Q: What does r²SCAN+rVV10//rev-vdW-DF2 give for the reaction CHCHCHCHCHCH* + O* → CHCHCHCHCHC* + OH* on Rh(111) (remark: the same calculation in rev-vdW-DF2 missed its lab check; the slab's lower magnetic state isn't used)?
A: The activation barrier with respect to the separately adsorbed reactants is 1.45 eV.

Q: What does RPBE//rev-vdW-DF2 give for cyclo[CCH(O)CHCHCHCH](ads) + O(ads) → cyclo[CCH(O)CCHCHCH](ads) + OH(ads) on Mo(111)?
A: The activation barrier with respect to the separately adsorbed reactants is 1.40 eV.